PET-OMat-S (machine-learned potential) gives CoFeSi [#156] a formation energy of -0.41 eV atom⁻¹.
DFT-LDA gives CGaNb2 [#160] a formation energy of -0.63 eV atom⁻¹.